DFT results

We ran ωB97M-V/SMD//B3LYP-D4 with 12 explicit outer waters on the reaction [TaO(OH)3(H2O)2] + NO3⁻ + H⁺ ⇌ [Ta(NO3)(OH)4(H2O)] + H2O in aqueous solution (ligand, in any protonation state: nitrate) (remark: not checked against measurements, and ωB97M-V/SMD's mean absolute error on binding constants is 1.8 log units) and found that its log10 equilibrium constant (25 °C) is 2.5 and its standard reaction Gibbs energy at 25 °C is -14.1 kJ mol⁻¹.
When a Ga atom (bonded to 4 O; 3.43 Å from the defect) at interstitial H (charge +1; as a hydroxyl; nearest metals Zn at 2.5 Å, In at 2.7 Å, Ga at 3.2 Å, Ga at 3.4 Å and Zn at 3.5 Å) in amorphous InGaZnO4 of low density (5.24 g/cm³) is calculated with r2SCAN (remark: such values missed their lab check; a learned potential made the glass), the ⁷¹Ga QCC (C_Q) is 18.9 MHz and the η (EFG) is 0.69.
When a surface O atom (bonded to H and 3 La, and to Hf of the adsorbate; donating an H bond to N; 0.1 Å below the adsorbate-free surface's top heavy atom) beside the adsorbed product of the step O-H* + Hf(NMe2)4 → O-Hf(NMe2)3* + HNMe2 on hydroxylated hexagonal La2O3(0001), with 10.0 OH per nm² (coverage 0.83 per nm²) is calculated with HSE06 ΔSCF on r2SCAN+rVV10 geometries (remark: its lab check passed, but had no case like this; one of several forms of this termination; the surface is metastable, as it has a lower form; the substrate's O line converged slowly; the product may have lower forms; a little less sure, as it converged slowly), the E_B(O 1s) − E_B(substrate O 1s) is 2.16 eV.
We ran HSE06 (relaxed in HSE06) on an interstitial N2 molecule in a-InGaZnO of composition In:Ga:Zn = 4:1:1 (void-adjacent site where it sits as molecular N2 in charge state 0, one N bonded to Zn at 2.42 Å and the other to no metal, E_F at the CBM, relative to N2 gas) (remark: a learned potential made the glass; not checked against measurements; without dispersion; one site in one model) and found that its charged-state formation energy (q = 0) is 1.27 eV.
When the band of the scissor of BH2 bonded to Si (one mode per cell) at the reacting site after the step BH3(g) → BH2* + H* (at two bonded surface atoms (bare Si and bare Si)) on otherwise H-terminated Si(110) (1.3 nm² supercell) is calculated with PBEsol (remark: not checked against measurements; the product may have lower forms), the per-cell infrared absorption intensity for light polarized normal to the surface is 6.9 km/mol.
We ran ωB97M-V without VV10//ωB97X-D3(BJ) on gaseous Rh(OH)2 (name: dihydroxorhodium) (remark: not checked against measurements) and found that its static electronic polarizability (α_xx + α_yy + α_zz)/3 is 6.76 Å³.
When the reaction SiH2Br2* → SiH2Br* + Br* on Mo(110) is calculated with r2SCAN+rVV10//rev-vdW-DF2 (remark: the same calculation in rev-vdW-DF2 missed its lab check; it probably has a faster way to split; further bonds break past the saddle), the activation barrier relative to the adsorbed reactant is 0.17 eV and the energy of the activated complex relative to the reactant in the gas phase is -2.86 eV.
When an O atom (bonded to 2 In, 1 Ga and 1 Zn at 1.90 to 2.32 Å) in amorphous multicomponent oxide with In, Ga and Zn cations in a mole ratio of 2:1:1 (pristine, quenched model 2) is calculated with HSE06 on r2SCAN geometries (remark: such values missed their lab check; a learned potential made the glass), the C_Q (e²qQ/h) of ¹⁷O is -2.21 MHz.
We ran transition-state theory on r2SCAN-D4//PBE0-D3(BJ) with Lindemann falloff on the gas-phase reaction Co(iPr-amd)2 → Co(iPr-amd)(CH3) + CH3CH(CH3)NC(CH3)NCHCH3 (iPr-amd: N,N'-diisopropylacetamidinate) (remark: the same calculation in ωB97M-V missed its lab check on main-group rates; the saddle lies below the separated products) and found that its common logarithm of the gas-phase rate coefficient in s⁻¹ at 300 °C, N2 pressure 100 Pa is -5.1.
We ran r2SCAN+rVV10 on the reaction C4H10O3P* → C4H9* + HO3P* at a full inhibitor layer of butylphosphonic acid (bound by BuPO3H2 → PC4H10O3* + H*; 3.8 per nm²) on bare TiSi2(001) in the C54 phase (1.57 nm² surface unit cell) (remark: this method missed its lab check on layers' densities and losses; the slab has a lower form) and found that its activation energy is 3.03 eV.
We ran r2SCAN+rVV10 on the reaction C4H10O3P* + H2O → BuPO3H2 + OH* at a full inhibitor layer of butylphosphonic acid (bound by BuPO3H2 + OH* → PC4H10O3* + H2O; 4.7 per nm²) on amorphous Ta2O5 with 4.7×10¹⁴ OH/cm² (1.27 nm² surface unit cell) (remark: one patch of a glass that a learned potential made; the reference surface relaxed to a lower form; the slab has a lower form) and found that its interatomic distance across the newly formed O–Ta bond in the relaxed product is 2.21 Å.
When the F interstitial in zinc-blende SiGe (ordered alloy, lowest-energy configuration for each charge state) is calculated with r2SCAN (remark: the same atoms are lower as another defect; not checked against measurements), the minimum principal component of the elastic dipole tensor, charge state +1, Fermi level at the valence band maximum (positive for expansion) is 4.2 eV, the intermediate principal value of the elastic dipole tensor (positive = expansive) for charge state +1, Fermi level at the VBM is 4.4 eV and the highest principal component of the elastic dipole tensor, P_max (charge state +1, Fermi level at the valence band maximum, positive for expansion of the host) is 16.9 eV.
When Si2Cl6 adsorbed on a full inhibitor layer of (dimethylamino)trimethylsilane (bound by SiMe3(NMe2) + H* → SiC3H9* + C2H7N; 2.8 per nm²) on amorphous SiO2 with 4.1×10¹⁴ OH/cm² (1.45 nm² surface unit cell) is calculated with HSE06-D3(BJ)//r2SCAN+rVV10 (remark: not checked against measurements; one patch of a glass that a learned potential made; the slab has a lower form), the molecular adsorption energy (negative if bound) is -0.64 eV.
We ran scalar-relativistic r2SCAN on an isolated pair of neutral Sn and W atoms (lowest electronic state found, classical scattering by the repulsive part of the potential, Sn striking W at rest, by laboratory energy) (remark: not checked against measurements) and found that its cross-section for nuclear stopping at an energy of 165 eV is 438 eV Å², its cross-section for nuclear stopping at an energy of 494 eV is 847 eV Å², its cross-section for nuclear stopping at an energy of 1646 eV is 1620 eV Å² and its cross-section for nuclear stopping at an energy of 4937 eV is 2750 eV Å².
When the H–vacancy complex (H_i–v_Ca) in cubic CaF2 [Fm-3m] (charge -1, atom: Ca with 8 F at 2.25 to 2.41 Å, 3.8 Å from the defect) is calculated with HSE06 ΔSCF on r2SCAN geometries (remark: such values missed their lab check, which had only other elements), the E_B(Ca 2p) − E_B(Ca 2p, perfect crystal) is -0.71 eV.
When a Si atom (bonded to 1 H at 1.49 Å, 2 Si at 2.36 to 2.44 Å and 1 Ge at 2.41 Å; 0.5 Å into the Si0.75Ge0.25 from the Si0.75Ge0.25/SiO2 interface at the channel's upper face) in a stack of HfO2/SiO2/Si0.75Ge0.25(001) (channel strained to Si) is calculated with HSE06 ΔSCF (remark: atoms' shifts narrowly missed their lab check; one small model of the interface; the alloy is an ordered stand-in; the frozen core made Si's shifts 12% too large in test molecules), the Si 2p CLS vs. mean BE inside Si0.75Ge0.25 is 0.24 eV.
When missing O atom near the interface of amorphous HfO2 with amorphous In3GaZn2O8 (d_int = 6.4 Å (in a-In3GaZn2O8, from interface #1)) is calculated with HISS (remark: one site in one model; one charge is only metastable; a lower structure may be missing; the same calculation in HSE06 missed its lab check), the ε(+2/+1) − E_VBM, a-In3GaZn2O8 is 4.61 eV.
When the gas-phase dissociative electron attachment e⁻ + SiMe3(OEt) → SiMe3 + OEt⁻ is calculated with r2SCAN-D4//ωB97X-D3(BJ) (remark: not checked against measurements), the minimum energy thermochemically required for the reaction at 0 K is 3.19 eV.
We ran HSE06+rVV10 on r2SCAN+rVV10 geometries on one Cr atom on free-standing monolayer h-BN with a single B vacancy whose 3 rim atoms are replaced by O (adsorbed state, 71-atom supercell of the sheet) and found that its HOMO level, with the atom-side vacuum level as zero is -3.34 eV and its lowest unoccupied molecular orbital (LUMO) energy with respect to the vacuum on the atom's side of the sheet is -1.72 eV.
When the gas-phase dissociative electron attachment e⁻ + RuMeF3 → RuF3 + CH3⁻ is calculated with B2GP-PLYP-D3(BJ)//ωB97X-D3(BJ) (remark: not checked against measurements; a ground state's spin is unsure), the minimum energy thermochemically required for the reaction at 0 K is 2.10 eV.
When a Zn atom (bonded to 4 O; 2.67 Å from the defect) at interstitial H (charge -1; as a hydroxyl; nearest metals Ga at 2.4 Å, Zn at 2.4 Å, Zn at 2.7 Å, Zn at 3.1 Å and Zn at 3.2 Å) in amorphous Ga-Zn-O with Ga:Zn = 1:1 is calculated with LAK on r2SCAN geometries (remark: such values missed their lab check; a learned potential made the glass; metals trap two of the electrons, and in HSE06 such forms are almost never as stable as charge +1; includes a lasting rearrangement of the glass), the ⁶⁷Zn C_Q is -23.7 MHz.
We ran PBE0-D3(BJ) on the gas-phase reaction HfCp2(OH)2 → HfCp2(OH) + OH and found that its Hf-O bond distance to the departing ligand in the reactant complex is 1.981 Å, its total Wiberg-Mayer bond index to the leaving ligand is 0.93, its inverse compliance constant of the breaking bond is 281 N/m, its sum of Bader atomic charges over the leaving ligand in the reactant is -0.68 e and its bond snapping energy (electronic, unrelaxed fragments) is 507 kJ mol⁻¹.
When C2H5_ads → C2H4_ads + H_ads on aluminum-terminated theta-phase CuAl2(001) is calculated with optB88-vdW//rev-vdW-DF2 (remark: the same calculation in rev-vdW-DF2 missed its lab check), the activation barrier relative to the adsorbed reactant is 1.26 eV.
When a freestanding ZrO2 membrane with (010) faces and 6 cation layers, derived from the polar oIII polymorph (Pca2_1) (polar axis ∥ c, double-sided HCl adsorption at 1 per 27 Å² per face) is calculated with HSE06 on r2SCAN+rVV10 geometries (remark: not checked against measurements; sensitive to the arrangement of H), the unsigned vacuum potential jump ΔV_vac between opposite faces is 0.00 eV and the ionisation potential shift relative to the clean slab (measured from the bulk valence band maximum, averaged over the two faces) is 0.64 eV.